Computed values

RPBE on rescaled rev-vdW-DF2 geometries gives the Ge_Mo defect 4.1 Å beneath the Si-terminated (110) surface of Mo3Si (remark: the same calculation in rev-vdW-DF2 missed its lab check on pure metals) an E_f(Ge_Mo) with respect to solid Ge and Mo of 1.69 eV.
BEEF-vdW on rescaled rev-vdW-DF2 geometries gives the P_Co defect 0.7 Å beneath the Si-terminated (111) surface of CoSi2 (remark: the same calculation in rev-vdW-DF2 missed its lab check on pure metals; the thin clean slab is slightly more stable with its upper planes slid) a P-for-Co substitutional energy with μ(P) = E(PH3, gas) − (3/2)E(H2, gas) and μ(Co) = E(FM bulk Co) per atom of 0.67 eV and an energy of segregation from the corresponding site 3.8 Å deep to this site (negative if favorable) of -0.74 eV.
RPBE on rescaled rev-vdW-DF2 geometries gives N in place of one Al atom 4.4 Å below the Al/Ir-terminated IrAl(110) surface (N relaxes off the site) (remark: the same calculation in rev-vdW-DF2 missed its lab check on pure metals) a N-on-Al defect formation energy E_f (chemical potentials: gas-phase NH3 − 3/2 H2 for N, elemental solid for Al) of 6.34 eV.
BEEF-vdW on rescaled rev-vdW-DF2 geometries gives Rh(110) with one Rh atom 4.0 Å below the surface replaced by Sb (remark: the same calculation in rev-vdW-DF2 missed its lab check on pure metals) a Sb-on-Rh defect formation energy E_f (chemical potentials: gas-phase SbH3 − 3/2 H2 for Sb, elemental solid for Rh) of -1.93 eV and an energy of segregation from the corresponding site 5.2 Å deep to this site (negative if favorable) of -0.06 eV.
rev-vdW-DF2 predicts that Ge in place of one N atom 4.8 Å below the N-terminated ε-TaN(10-11) surface (remark: this method missed its lab check on pure metals) has a substitution energy (Ge taken from solid Ge, N returned to gaseous NH3 minus 3/2 H2) of 6.42 eV.
BEEF-vdW on rescaled rev-vdW-DF2 geometries gives the Al-terminated Al3Ta(110) slab with Sn substituted at one Al site 1.1 Å below the surface (remark: the same calculation in rev-vdW-DF2 missed its lab check on pure metals) a substitution energy E_sub (Sn from solid α-Sn, Al to solid Al) of 0.82 eV and an energy of segregation from the corresponding site 4.0 Å deep to this site (negative if favorable) of -0.71 eV.
r2SCAN+rVV10 on rescaled rev-vdW-DF2 geometries gives the Cl_Sc defect 0.2 Å beneath the Al/Sc-terminated (111) surface of Al3Sc (Cl moves off-site on relaxation) (remark: the same calculation in rev-vdW-DF2 missed its lab check on pure metals) a ΔE for host + HCl(g) → host with Cl replacing one Sc + ½ H2(g) + Sc(s) of 0.85 eV and an energy of segregation from the corresponding site 4.9 Å deep to this site (negative if favorable) of -3.81 eV.
BEEF-vdW on rescaled rev-vdW-DF2 geometries gives the Si-terminated (112) slab of tetragonal WSi2 with S substituted at one Si site 4.4 Å below the surface (remark: the same calculation in rev-vdW-DF2 missed its lab check on pure metals) a substitution energy of S for Si (S referenced to gas-phase H2S minus H2, Si to solid Si) of 1.27 eV.